Computed values

FeBr2 (space group No. 58); r2SCAN+U+rVV10; crystallographic density Dx 4.79 g/cc; vs experimental value: FeBr2 (CdI2 type, P-3m1): density = 4.64 g/cm³
BaPaNbO6 (space group No. 182); DFT-r2SCAN; crystallographic density Dx 5.98 g/cc; energy relative to the most stable decomposition products 53 meV/atom; atomisation energy per atom 6.92 eV/atom
MnWO4 (space group No. 216); DFT-PBE; crystallographic density Dx 3.03 g/cc; atomisation energy per atom 6.10 eV/atom; vs experimental value: MnWO4 (huebnerite, P2/c): density = 7.265 g/cm³ (single crystal, calculated from unit cell)
WMoTe4 (space group No. 51); r2SCAN+rVV10; crystallographic density Dx 8.51 g/cc; energy relative to the most stable decomposition products 14 meV/atom; atomisation energy per atom 4.27 eV/atom
Bi4FeS7 (space group No. 12); DFT-r2SCAN; crystallographic density Dx 6.31 g/cc; energy relative to the most stable decomposition products 31 meV/atom
BaV2N4 (space group I-4); DFT-r2SCAN; crystallographic density Dx 3.98 g/cc; atomisation energy per atom 5.48 eV/atom
CoBeB (space group No. 62); DFT-PBE; crystallographic density Dx 5.27 g/cc; energy relative to the most stable decomposition products 110 meV/atom; atomisation energy per atom 5.18 eV/atom; DOS at EF 0.20 per eV per atom
Mg2ZrSe4 (space group Cmmm); DFT-r2SCAN; crystallographic density Dx 4.60 g/cc; energy relative to the most stable decomposition products 33 meV/atom; atomisation energy per atom 4.23 eV/atom
CaNiGa2 (space group No. 63); r2SCAN+rVV10; crystallographic density Dx 5.59 g/cc; energy relative to the most stable decomposition products 5 meV/atom; atomisation energy per atom 3.83 eV/atom; DOS at EF 0.44 per eV per atom
MoOF2 (space group No. 10); r2SCAN+U; crystallographic density Dx 3.96 g/cc; energy relative to the most stable decomposition products 65 meV/atom
LaCrSe2Cl (space group No. 63); DFT-r2SCAN; crystallographic density Dx 5.31 g/cc; energy relative to the most stable decomposition products 101 meV/atom; atomisation energy per atom 4.47 eV/atom
GdTe2O5Cl (space group No. 129); r2SCAN+rVV10; crystallographic density Dx 6.90 g/cc; energy relative to the most stable decomposition products -10 meV/atom; atomisation energy per atom 4.70 eV/atom